LuMoN3 (space group Cmcm, #63)
functional: DFT-PBEsol
ρ: 8.177 g cm⁻³
mean nearest-neighbor separation: 1.936 Å
a-axis length: 3.383 Å
b-axis lattice constant: 12.77 Å
lattice parameter c: 5.886 Å
average distance from the Lu site to its 5 nearest neighbors: 2.331 Å

HfPt5 (space group P2/m)
functional: DFT-PBEsol
volume per atom: 15.6 Å^3/atom

Mg3SeO2 (space group Cmc2_1, #36)
functional: DFT-r2SCAN
mean phonon thermal conductivity κph at a temperature of 300 K: 8.601 W/(m·K)
average κL at 300 K (isotopically pure): 8.853 W/(m·K)

Ag2La3In (space group P4/mmm, #123), at the lattice parameters of Mg2La3In
functional: DFT-r2SCAN
mean nearest-neighbor separation: 3.428 Å
average distance from the Ag site to its 8 nearest neighbors: 3.415 Å